Co3PtNi2, (100) film, about 11 Å thick (on the ordered crystal's own axes), with Cu for the outermost Ni by r2SCAN meta-GGA -> DOS within ~0.2 eV of EF 0.908 states/eV per atom, DOS spin polarization near EF -68.03 %, maximum spin magnetic moment on a single atom 2.060 μ_B
BaSrGeSe4 in P21/m, Bi_Ge defect, substitution level 1/4 by DD-RSH-CAM -> theoretical maximum bandgap in the neighbourhood of the Fermi energy 1.179 eV, theoretical HOMO-LUMO energy gap ΔEHL 1.079 eV, M_tot per cell 1 μ_B, maximum spin magnetic moment on a single atom 0.227 μ_B
TiCo2Al2 in I4/mmm, Sn substituting for Al, 1 in 10 by MS1 -> DOS within ~0.4 eV of EF 0.736 states/eV per atom, DOS spin polarization near EF -20.18 %, M_tot per cell 13.88 μ_B, maximum spin magnetic moment on a single atom 1.509 μ_B
Ba2Ag in P-3m1 by DFT (PBEsol) (remark: without LO-TO splitting) -> highest optical phonon frequency at Γ 94 cm⁻¹
Co3Ni4Cu in P2/m, neutral Ni-on-Co antisite (site 1 of 2), 32-atom cell, from the pure elements by r2SCAN meta-GGA -> defect formation enthalpy ΔHf -0.07 eV
TiSnPt2Se8 in C2/m, neutral Se vacancy (site 4 of 4), 24-atom cell, from the pure elements by DFT-LDA (remark: doubtful: it includes the strain energy of another functional's geometry) -> defect formation enthalpy ΔHf 1.22 eV
KRhSe2 in R-3m, (11-20) slab, thickness t = 7.7 Å by TASK -> conduction band minimum below the vacuum level 2.72 eV
Fe6SiGe2 in P-62m by HSEsol -> DOS within ~0.2 eV of EF 0.307 states/eV per atom, DOS spin polarization near EF -12.82 %, maximum spin magnetic moment on a single atom 2.883 μ_B